{"compound": "Ba2ZrTiO6", "space_group": "Fm-3m, No. 225", "system": "hole-type charge carriers", "method": "HSE06 + SOC", "thermopower at 600 K for a doping level of 1e+18 cm⁻³ [μV K⁻¹]": 814, "thermopower at 600 K for a doping level of 1e+19 cm⁻³ [μV K⁻¹]": 616, "thermopower at 600 K for a doping level of 1e+20 cm⁻³ [μV K⁻¹]": 417, "thermopower at 600 K for a doping level of 1e+21 cm⁻³ [μV K⁻¹]": 222}
{"compound": "Cu2GeO3", "space_group": "Cc", "system": "holes", "method": "r²SCAN + SOC", "remark": "The undoped crystal's own electrons and holes change the coefficient by 10 μV/K or more up to 10¹⁸ per cm³ at 300 K, up to 10²⁰ at 600 K and up to 10²¹ at 900 K, and the second set's often at heavier doping and lower temperature too. Those values, of which some even have their sign reversed, hang on the gap, and on giving electrons and holes the same relaxation time. r2SCAN usually makes a gap too narrow. HSE06 gives these bands a gap of 1.53 eV", "thermopower at 600 K for a doping level of 1e+18 cm⁻³ [μV K⁻¹]": -239, "thermopower at 600 K for a doping level of 1e+19 cm⁻³ [μV K⁻¹]": -176, "thermopower at 600 K for a doping level of 1e+20 cm⁻³ [μV K⁻¹]": 298, "thermopower at 600 K for a doping level of 1e+21 cm⁻³ [μV K⁻¹]": 193}
{"compound": "K2LiAlP2", "space_group": "Ibam, No. 72", "system": "electron transport", "method": "HSE06 + SOC", "thermopower at 600 K for a doping level of 1e+18 cm⁻³ [μV K⁻¹]": -586, "thermopower at 600 K for a doping level of 1e+19 cm⁻³ [μV K⁻¹]": -390, "thermopower at 600 K for a doping level of 1e+20 cm⁻³ [μV K⁻¹]": -209, "thermopower at 600 K for a doping level of 1e+21 cm⁻³ [μV K⁻¹]": -99}
{"compound": "Ag3Sn2Ge3P6", "space_group": "I-43m, No. 217", "system": "electron transport", "method": "r²SCAN + SOC", "remark": "The undoped crystal's own electrons and holes change the coefficient by 10 μV/K or more up to 10¹⁸ per cm³ at 300 K, up to 10¹⁹ at 600 K and up to 10²⁰ at 900 K, and the second set's often at heavier doping and lower temperature too. Those values hang on the gap, and on giving electrons and holes the same relaxation time. r2SCAN usually makes a gap too narrow. HSE06 gives these bands a gap of 0.49 eV", "thermopower at 600 K for a doping level of 1e+18 cm⁻³ [μV K⁻¹]": -128, "thermopower at 600 K for a doping level of 1e+19 cm⁻³ [μV K⁻¹]": -234, "thermopower at 600 K for a doping level of 1e+20 cm⁻³ [μV K⁻¹]": -184, "thermopower at 600 K for a doping level of 1e+21 cm⁻³ [μV K⁻¹]": -73}
{"compound": "AgCuGa2Se4", "space_group": "I-4, No. 82", "system": "hole-type charge carriers", "method": "HSE06 + SOC", "thermopower at 600 K for a doping level of 1e+18 cm⁻³ [μV K⁻¹]": 609, "thermopower at 600 K for a doping level of 1e+19 cm⁻³ [μV K⁻¹]": 413, "thermopower at 600 K for a doping level of 1e+20 cm⁻³ [μV K⁻¹]": 234, "thermopower at 600 K for a doping level of 1e+21 cm⁻³ [μV K⁻¹]": 107}
{"compound": "K6MgO4", "space_group": "P63mc", "system": "electrons", "method": "HSE06 + SOC", "thermopower at 600 K for a doping level of 1e+18 cm⁻³ [μV K⁻¹]": -510, "thermopower at 600 K for a doping level of 1e+19 cm⁻³ [μV K⁻¹]": -314, "thermopower at 600 K for a doping level of 1e+20 cm⁻³ [μV K⁻¹]": -136, "thermopower at 600 K for a doping level of 1e+21 cm⁻³ [μV K⁻¹]": -31}
{"compound": "wurtzite BeSe", "space_group": "P63mc, No. 186", "system": "electron transport", "method": "r²SCAN + SOC", "thermopower at 600 K for a doping level of 1e+18 cm⁻³ [μV K⁻¹]": -678, "thermopower at 600 K for a doping level of 1e+19 cm⁻³ [μV K⁻¹]": -482, "thermopower at 600 K for a doping level of 1e+20 cm⁻³ [μV K⁻¹]": -300, "thermopower at 600 K for a doping level of 1e+21 cm⁻³ [μV K⁻¹]": -143}
{"compound": "K2ZnSi2O6", "space_group": "C2221, No. 20", "system": "hole-type charge carriers", "method": "HSE06 + SOC", "remark": "The holes are so heavy that they may hop rather than move in bands, which the calculation assumes", "thermopower at 600 K for a doping level of 1e+18 cm⁻³ [μV K⁻¹]": 818, "thermopower at 600 K for a doping level of 1e+19 cm⁻³ [μV K⁻¹]": 620, "thermopower at 600 K for a doping level of 1e+20 cm⁻³ [μV K⁻¹]": 422, "thermopower at 600 K for a doping level of 1e+21 cm⁻³ [μV K⁻¹]": 226}